Sc$_6$Mn$_5$Al$_7$ (space group P6$_3$/mcm)
functional: DFT-r2SCAN
volume magnetization μ$_{0M}$: 0.29 T
spin polarization at E$_F$: -23 %

Sc$_2$CoPt (space group Fm$\bar{3}$m)
functional: DFT-r2SCAN
volume magnetization μ$_{0M}$: 0.18 T
spin polarization at E$_F$: 78 %

TaV$_2$Se$_4$S$_2$ (space group P3m1)
functional: r²SCAN+rVV10
volume magnetization μ$_{0M}$: 0.043 T
spin polarization at E$_F$: -50 %

Yb$_4$Rh$_7$Ge$_6$ (space group Im$\bar{3}$m)
functional: DFT-r2SCAN
volume magnetization μ$_{0M}$: 0.039 T
spin polarization at E$_F$: -36 %

C$_{26}$H$_{28}$CoN$_2$O$_{10}$ (space group P$\bar{1}$)
functional: r²SCAN+rVV10
volume magnetization μ$_{0M}$: 0.061 T

NiGaTe$_2$ (space group I$\bar{4}$2d)
functional: r²SCAN+rVV10
volume magnetization μ$_{0M}$: 0.056 T
spin polarization at E$_F$: -26 %

BaV$_{10}$O$_{17}$ (space group C2/c)
functional: r²SCAN+U
volume magnetization μ$_{0M}$: 0.38 T

RhPd3Pt2 (space group P4/mmm)
functional: DFT-r2SCAN
volume magnetization μ$_{0M}$: 0.36 T
spin polarization at E$_F$: -18 %

Sr$_3$Mn$_2$TcO$_9$ (space group P$\bar{3}$m1)
functional: r²SCAN+U
volume magnetization μ$_{0M}$: 0.39 T
spin polarization at E$_F$: -38 %

NbCoP (space group Pnma)
functional: DFT-r2SCAN
volume magnetization μ$_{0M}$: 0.23 T
spin polarization at E$_F$: 17 %

CsZnBe$_2$F$_8$ (space group R$\bar{3}$)
functional: DFT-r2SCAN
volume magnetization μ$_{0M}$: 0.068 T

SrInIrO$_6$ (space group P$\bar{3}$1c)
functional: DFT-r2SCAN
volume magnetization μ$_{0M}$: 0.18 T
spin polarization at E$_F$: 98 %

CsMnICl$_6$ (space group C2)
functional: r²SCAN+U+rVV10
volume magnetization μ$_{0M}$: 0.12 T

Ti5NbGa3 (space group P63/mcm)
functional: DFT-r2SCAN
volume magnetization μ$_{0M}$: 0.12 T
spin polarization at E$_F$: 18 %

Tl$_2$NiPu$_3$O$_{12}$ (space group P$\bar{1}$)
functional: r²SCAN+U
volume magnetization μ$_{0M}$: 0.23 T

PbMnO(BO3) (space group Pnma)
functional: r²SCAN+U
volume magnetization μ$_{0M}$: 0.53 T

Ba$_2$ZnPuS$_5$ (space group Cmc2$_1$)
functional: r²SCAN+rVV10
volume magnetization μ$_{0M}$: 0.20 T

ordered Sr$_{0.75}$Ca$_{1.25}$MnFeO$_6$ (space group Cm)
functional: r²SCAN+U
volume magnetization μ$_{0M}$: 0.59 T
spin polarization at E$_F$: 98 %

Ni2TaGa (space group P63/mmc)
functional: DFT-r2SCAN
volume magnetization μ$_{0M}$: 0.047 T
spin polarization at E$_F$: 22 %

La$_5$IrGe$_2$N (space group Cmc2$_1$)
functional: DFT-r2SCAN
volume magnetization μ$_{0M}$: 0.031 T
spin polarization at E$_F$: 35 %

FeCo$_4$Zn$_2$ (space group Cmmm)
functional: DFT-r2SCAN
volume magnetization μ$_{0M}$: 1.36 T
spin polarization at E$_F$: -52 %

Cs$_6$VCl$_8$ (space group Fm$\bar{3}$m)
functional: r²SCAN+U+rVV10
volume magnetization μ$_{0M}$: 0.057 T

MgRu$_2$Sn (space group P4/mmm)
functional: DFT-r2SCAN
volume magnetization μ$_{0M}$: 0.074 T
spin polarization at E$_F$: -17 %

Mg$_5$NiPd$_4$ (space group P4/mmm)
functional: DFT-r2SCAN
volume magnetization μ$_{0M}$: 0.013 T
spin polarization at E$_F$: 8 %